[B2GP-PLYP-D3(BJ)//ωB97X-D3(BJ)] the gas-phase dissociative ionization e⁻ + CFBrI → CFI + Br⁺ + 2 e⁻ (remark: not checked against measurements): 0 K thermochemical limit for the reaction = 13.78 eV
[HSE06 on r2SCAN geometries] amorphous InGaZnO4 of low density (5.53 g/cm³), O atom (bonded to 2 Ga and 1 Zn; 2.79 Å from the defect) at an O vacancy holding one H (charge -1; as H on metal; the missing O was bonded to 1 In, 2 Ga and 1 Zn; nearest metals Ga at 1.8 Å, In at 2.5 Å, Ga at 2.5 Å, Zn at 2.7 Å and Zn at 2.9 Å) (remark: such values missed their lab check; a learned potential made the glass; it may ionize in a larger cell; metals trap two of the electrons, and in HSE06 such forms are almost never as stable as charge +1; includes a lasting rearrangement of the glass): ¹⁷O C_Q = 6.07 MHz
[PBEsol on HSE06 geometries] c-Si, (Ge_Si–Si_i) defect complex, charge +1, spin 1/2, about Cs symmetry, nucleus: Si with 4 Si at 2.35 to 2.37 Å, 4.47 Å from the atom with the most spin (remark: this charge is never the stable one; the isotropic part lacks core polarization): ²⁹Si a_iso = -59.1 MHz, b(²⁹Si) (A∥ = a + 2b) = -1.61 MHz
[HISS] O-vacancy complex with 2 N in place of 2 neighboring O, near the interface between amorphous HfO2 and the amorphous InGa3Zn2O8 beneath it, z = 0.2 Å into amorphous HfO2, with z = 0 at interface 1 (remark: one site in one model; shallow levels aren't counted; includes a wider rearrangement of the stack; the defect moves or rebonds away from this site; a nearby site is lower; a lower state of another sort isn't counted): stable charge state at the VBM of amorphous InGa3Zn2O8 = 4 e, q(E_F = E_CBM), a-InGa3Zn2O8 = 0.00 e
[optB88-vdW//rev-vdW-DF2] HCO adsorbed on Ru(10-15) precovered with 0.6 cymene per nm², 1.69 nm² cell, cymene: p-cymene (remark: the same calculation in rev-vdW-DF2 missed its lab check on clean surfaces; the search may have missed a lower arrangement of the layer; the clean surface's cell may differ in width): E_ads − E_ads(clean surface), positive if weaker = -0.04 eV
[HSE06 on r2SCAN geometries] amorphous oxide of In and Ga in the atomic ratio 1:1, Ga atom (bonded to 6 O; 3.43 Å from the defect) at interstitial H (charge -1; as H on metal; nearest metals In at 1.8 Å, Ga at 2.1 Å, In at 2.3 Å, Ga at 3.3 Å and In at 3.4 Å) (remark: such values missed their lab check; a learned potential made the glass; usually not the lowest form at this charge): ⁷¹Ga NMR quadrupolar coupling parameter C_Q = 18.5 MHz
[HSE06-D3(BJ)//r2SCAN+rVV10] OH-terminated a-WO3 (4.1 OH/nm²) as a model for tungsten native oxide, reaction RuCpEt(CO)2 → Ru(C5H5)Et(CO)* + CO (RuCpEt(CO)2 = dicarbonyl(cyclopentadienyl)(ethyl)ruthenium), cell footprint 1.46 nm² (remark: r2SCAN+rVV10 missed its lab check on barriers; its electronic state is in doubt; may be too low, as electrons probably enter the slab's coarsely sampled conduction band; one patch of a glass that a learned potential made): activation energy from the adsorbed state = 2.33 eV, transition-state energy referenced to the reactants at infinite separation = 1.37 eV
[LAK on r2SCAN geometries] heavily silicon-doped ZnO (P63mc, 2.78% of the zinc replaced, 1.2×10²¹ dopant atoms/cm³), periodically repeated neutral dopants, lattice constants fixed at the undoped r2SCAN values, no SOC (remark: not checked against measurements): shift of the valence band maximum on doping, referenced to the host atomic cores = -0.015 eV, fraction of spectral weight preserved at the valence band edge = 81 %, Si contribution to the valence band maximum = 0.0 %, doping-induced conduction band edge shift (aligned at the host cores) = -0.111 eV, retained spectral weight at the conduction band minimum (CBM) = 98 %, Si-projected weight of the conduction-band edge = 1.0 %
[r2SCAN with HSE06 band edges] diamond (C), Zn_C defect (remark: an unsure finite-size correction; the host's gap may be too narrow): charge-state transition level (-/2-) referenced to the VBM = 3.22 eV, charge-state transition level (-/2-) under the CBM = 2.08 eV
[DFT-r2SCAN] P substituting for Co at the coincidence interface of Si-terminated CoSi2(111) with Si-terminated 3C-SiC(111), 1 solute per 1.10 nm², 9:13 surface unit cell match, twist angle 13.9°, SiC strain 1.5% and 1.5% (remark: not checked against measurements; an idealized interface, with no sites tried inside the SiC): E_seg at the most stable segregation site, relative to a substitutional site in bulk CoSi2 (negative if bound) = -0.25 eV
[HISS] alpha-quartz SiO2 (#154), F_O defect, spin magnetic moments of 0 and 1 μB in charge states +1 and 0, respectively (remark: one charge is never the lowest (negative U); one vibration describes it poorly; from an extrapolated curve; such values missed their lab check): Huang-Rhys parameter for charge state 0, from the relaxed geometry of charge state +1 = 92
[DFT-PBEsol] periodic stack of TiO2 and ZrO2 (001) layers sharing one rutile lattice, 2/1 cation-plane stacking, stress-free, C2/c symmetry, parent rutile axes (a ≤ b) (remark: the same calculation in r2SCAN+rVV10 missed its lab check; the rutile cell can't hold a distortion that may lower it; undoped rutile TiO2 comes out much too soft): frequency of the a-polarised soft phonon = 61 cm^-1, frequency of the soft mode polarized along b = 61 cm^-1, c-axis soft-mode frequency = 171 cm^-1, soft-mode share of the a-axis lattice permittivity = 0.26, relative weight of the soft mode in the phonon part of the permittivity (E ∥ b) = 0.26, soft-mode fraction of the ionic dielectric constant along c = 0.73
[transition-state theory on optB88-vdW//r2SCAN+rVV10] amorphous HfO2 with 6.7 OH/nm², reaction O-[C5H13O2Si]* + MoO2Cl2 → O-MoO2Cl* + [C5H13O2Si]Cl* at a full inhibitor layer of trimethoxy(propyl)silane (bound by Si(nPr)(OMe)3 + H* → SiC5H13O2* + CH4O; 2.5 per nm²), less one molecule per cell,, 1.19 nm² supercell, gas pressure 10 Pa (remark: not checked against measurements; one patch of a glass that a learned potential made; with estimated vibrations): log10 of the forward rate constant from the adsorbed state (s⁻¹) at 400 °C = 1.2
[ωB97X-D3(BJ)] gaseous C5Me5⁻, singlet, anion of: pentamethylcyclopentadienyl radical: length of the shortest C-H bond = 1.104 Å, maximum C–H bond length = 1.110 Å, shortest carbon–carbon bond length = 1.419 Å, longest C–C bond distance = 1.509 Å
[RPBE//r2SCAN+rVV10] hydroxyl-covered α-Al2O3(0001) surface bearing 15.3 bridging OH groups nm⁻², reaction O-SiMe3* + NH3 → O-H* + SiMe3(NH2) (inhibitor's displacement; following O-H* + SiMe3(NMe2) → O-SiMe3* + HNMe2; the grafted Si is bonded to one O of the surface), cell cross-section 1.37 nm² parallel to the surface (remark: not checked against measurements): energy of adsorption before reaction, with negative values for bound states = -0.07 eV, reaction energy from separated reactants to separated products = -0.26 eV, energy of reaction from isolated reactants to adsorbed products, before any product desorbs = -0.32 eV, desorption energy E_des (gaseous product) = 0.06 eV
[rev-vdW-DF2] *Ir(CH2CHCH2)2 → *Ir(CH2CHCH2)(CH2CCH2) + *H over Ir(211): C-H separation at the saddle point for the dissociating bond = 1.47 Å, absolute value of the transition-state imaginary frequency, frozen slab = 753 cm^-1, q_Bader(ads) at the TS = -0.15 e, E_ZPE(TS) − E_ZPE(IS) = -0.12 eV
[ωB97X-D3(BJ)] homogeneous gas reaction in which BCl3 and SiH2I2 swap ligands to yield BCl2I and SiH2ClI: bond length r(B–Cl) (reactant 1, reacting bond) = 1.74 Å, Mayer bond order of the first reactant's reacting boron–chlorine bond = 1.33, B partial charge in the first reactant (Hirshfeld scheme) = 0.16 e, d(Si–I) of the reacting bond in the second reactant = 2.41 Å, Si-I Mayer BO (reacting bond, reactant 2) = 1.18, Hirshfeld charge on Si in the second reactant = 0.24 e
[r2SCAN+rVV10//rev-vdW-DF2] Al2Cu(100) surface (#140), outer planes as cut: Cu2/Al2/Al2/Cu2 at depths of 0.0/1.0/2.1/3.0 Å, axes: 6.0 × 6.0 × 4.9 Å (remark: not checked against measurements): workfunction = 4.4 eV
[HSE06 ΔSCF on r2SCAN+rVV10 geometries] bare GaAs(110) surface, O atom (bonded to H and C, and to Ga of the surface) of intact adsorbed MeOH, adsorption density 0.74 nm⁻² (remark: not checked against measurements): O 1s core-level shift relative to O bonded to H and C in gas-phase methanol = -0.54 eV
[DD-PBE0 on HSE06 geometries] monoclinic ZrO2, (H_i–H_i) defect complex, -1 charge state, S = 1/2, symmetry close to C1 (remark: this charge is never the stable one): net unpaired spin on all hydrogen atoms combined = 0.02 electrons, net unpaired spin on all oxygen atoms combined = 0.29 electrons, net unpaired spin on all zirconium atoms combined = 0.69 electrons
[optB88-vdW//rev-vdW-DF2] AlCl4 adsorbed on Al-terminated γ-TiAl(110) (remark: the same calculation in rev-vdW-DF2 missed its lab check): formation energy with Al(s), HCl(g) and H2(g) as reference states = -6.42 eV
[HISS] interstitial O in amorphous In-Ga-Zn-O with an In:Ga:Zn atomic ratio of 1:2:1, at a site where it rests at charge 0 as a peroxide ion, with O bonded to Ga at 1.91 Å, Zn at 1.94 Å, and O bonded to Ga at 1.87 Å (remark: a learned potential made the glass; not checked against measurements, and a related check on crystals missed; a single hole may be bound too weakly; one site in one model): charge-state transition level (0/-) under the CBM = 1.24 eV, charge-state transition level (-/2-) under the CBM = 1.83 eV, charge-state transition level (0/-) referenced to the VBM = 2.50 eV, charge-state transition level (-/2-) referenced to the VBM = 1.91 eV
[RPBE] Nb at the bcc Mo Σ9 (221)[1-10] symmetric tilt GB, Γ = 1/0.89 atoms/nm² (remark: only its sign in r2SCAN was checked against measurements): Rice-Wang strengthening energy per solute atom (positive = strengthening, negative = embrittling), solute in its most stable site on either fracture surface = 0.28 eV
[LAK on r2SCAN geometries] amorphous multicomponent oxide with In, Ga and Zn cations in a mole ratio of 1:3:6, Zn atom (bonded to 4 O at 1.91 to 2.01 Å), defect-free, melt-quenched sample 4 (remark: such values missed their lab check; a learned potential made the glass): ⁶⁷Zn NMR quadrupolar coupling parameter C_Q = -18.9 MHz